Calculated properties

Formula  Symmetry  System  Theory  Result
Ba₄P₂S  #141  neutral interstitial P, 28 atoms per supercell  DFT-HSE06  calculated maximum gap around the Fermi energy 1.019 eV; calculated energy of the lowest unoccupied state relative to the highest occupied state 0.000 eV
CrIrAl₂  #225  (110) surface plane, 8.5 Å thick film  DFT-r2SCAN  γ_surf 1.79 J/m²